DFT results

B3LYP-D4/C-PCM with no outer waters predicts that [Mn(OH)4]2- in aqueous media (tetrahedral, sextet) has a highest harmonic wavenumber of 3813 cm-1.

B3LYP-D4/C-PCM with no outer waters predicts that the aqueous [Ru(C6H5N3)(H2O)5]³⁺ ion (octahedral, doublet, ligand bound by 1 ring N, protonated at ring N; ligand, in any protonation state: benzotriazole) has a highest harmonic wavenumber of 3780 cm-1.